{"compound": "CdSe", "system": "film, in (10-10) orientation,, about 15 Å thick", "method": "PBE+D3(BJ)", "ionization potential (IP) [eV]": 5.67}